We ran GGA-PBE on the (10-10) surface of RhPt in R-3m (3.9 Å film) and found that its density of states within about 0.2 eV of the Fermi level is 2.087 states/eV per atom.
We ran GGA-PBE on a slab model of the (111) surface of gold (t ≈ 12 Å, outermost Au atoms replaced with Pd) (remark: doubtful) and found that its density of states within about 0.2 eV of the Fermi level is 0.566 states/eV per atom.
We ran rev-vdW-DF2 on a ZrTiNbN3(010) slab in #44 (4.4 Å thick film) and found that its density of states within about 0.2 eV of the Fermi level is 0.534 states/eV per atom.
We ran r²SCAN on the (001) surface of Ti in Fm-3m (12.3 Å film) and found that its density of states within about 0.2 eV of the Fermi level is 2.017 states/eV per atom.
When a Pd2GeSi(110) slab in #123 (6.5 Å thick film) is calculated with GGA-PBE (remark: doubtful), the density of states within about 0.2 eV of the Fermi level is 0.431 states/eV per atom.
When Li4Ag2PbBi in #160 is calculated with GGA-PBEsol, the density of states within about 0.2 eV of the Fermi level is 0.204 states/eV per atom, the shear modulus (Hill average) is 19.44 GPa, the Young's modulus (Hill average) is 51.16 GPa, the elastic constant C11 is 87.80 GPa, the elastic constant C12 is 31.04 GPa and the elastic constant C13 is 19.60 GPa.
When a Hf4CN3(11-20) slab in #166 (8.0 Å thick film) is calculated with revPBE, the density of states within about 0.2 eV of the Fermi level is 0.456 states/eV per atom.
We ran PBE+rVV10L on a WC-type molybdenum mononitride(11-20) slab in #187 (5.7 Å thick film) and found that its density of states within about 0.2 eV of the Fermi level is 0.479 states/eV per atom.
When Ni2AuBi in Fm-3m is calculated with WC, the density of states within about 0.2 eV of the Fermi level is 0.538 states/eV per atom and the mean Fermi velocity is 5.309 10⁵ m/s.
We ran r²SCAN on the (111) surface of Fe3Ge in Pm-3m (6.3 Å film) (remark: doubtful) and found that its density of states within about 0.2 eV of the Fermi level is 1.029 states/eV per atom and its spin polarisation near the Fermi level is -42.25 %.
When TlInBi2 in #51 is calculated with r²SCAN (remark: doubtful), the density of states within about 0.2 eV of the Fermi level is 0.404 states/eV per atom.
We ran LDA (VWN) on a RuPt(11-20) slab in #187 (9.6 Å thick film) (remark: doubtful) and found that its density of states within about 0.2 eV of the Fermi level is 1.541 states/eV per atom.
When a NaCd(010) slab in #59 (10.5 Å thick film) is calculated with GGA-PBEsol (remark: doubtful), the density of states within about 0.2 eV of the Fermi level is 0.429 states/eV per atom.
We ran LDA on a FeCo2Pt(010) slab in #12 (6.4 Å thick film) and found that its density of states within about 0.2 eV of the Fermi level is 1.233 states/eV per atom, its spin polarisation near the Fermi level is -53.77 % and its largest spin moment on one atom is 2.832 μB.
When a Nb5CN4(110) slab in #87 (9.9 Å thick film) is calculated with r²SCAN, the density of states within about 0.2 eV of the Fermi level is 0.411 states/eV per atom.
We ran GGA-PBE on Ge4SiC3 in #156 and found that its density of states within about 0.2 eV of the Fermi level is 0.172 states/eV per atom.
When a rutile-type ruthenia(001) slab (9.4 Å thick film) is calculated with GGA-PBE, the density of states within about 0.2 eV of the Fermi level is 0.464 states/eV per atom.
We ran GGA-PBE on a slab model of the (0001) surface of Fe3Ni2 (parent-cubic {111} orientation, thickness of about 8 Å, with replacement of the outermost iron by ruthenium) (remark: doubtful) and found that its density of states within about 0.2 eV of the Fermi level is 1.134 states/eV per atom.
When a VIrO4(100) slab in #65 (9.4 Å thick film) is calculated with RPBE, the density of states within about 0.2 eV of the Fermi level is 0.694 states/eV per atom.
We ran GGA-PBE on Pd5Cu2 in #12 and found that its density of states within about 0.2 eV of the Fermi level is 1.255 states/eV per atom.
We ran LDA on a slab model of the (0001) surface of La3Sc (t ≈ 8 Å, outermost La atoms replaced with Lu) (remark: doubtful) and found that its density of states within about 0.2 eV of the Fermi level is 2.047 states/eV per atom.
When a PdPtSn8(100) slab in #21 (12.9 Å thick film) is calculated with r²SCAN, the density of states within about 0.2 eV of the Fermi level is 0.486 states/eV per atom.
We ran GGA-PBE on the (110) surface of PtNiSi in F-43m (7.8 Å film) and found that its density of states within about 0.2 eV of the Fermi level is 0.545 states/eV per atom.
When a L12 ScIn3(111) slab in #221 (5.1 Å thick film) is calculated with r²SCAN (remark: doubtful), the density of states within about 0.2 eV of the Fermi level is 0.902 states/eV per atom.